DFT results

HfO2/SiO2 bilayer on (001)-oriented Si0.75Ge0.25 epitaxially strained to the Si lattice, added Al atom (bonded to 1 O at 1.69 Å and 2 Ge at 2.36 to 2.38 Å; 0.7 Å into the Si0.75Ge0.25 from the Si0.75Ge0.25/SiO2 interface at the channel's lower face) at a Si dangling bond (backed by two Ge and one O) with Al in place of the Si (charge 0; 0.7 Å into the Si0.75Ge0.25 from the Si0.75Ge0.25/SiO2 interface at the channel's lower face) in a stack
functional: HSE06 hybrid DFT
remark: one small model of the interface; the alloy is an ordered stand-in
intrinsic-atomic-orbital (IAO) charge of Al (ground state): 0.77 e